crystal	symmetry	functional	result
Sm2OSe2	P2_1/c	the study of doping limits (r2SCAN+rVV10, against HSE06's band edges)	n-type doping limit below the conduction-band bottom -0.19 eV; p-type doping limit above the valence-band top 0.03 eV
Li24TaNb7O32	R3m	hybrid DFT (HSE06)	magnetic moment 0.00 μB per atom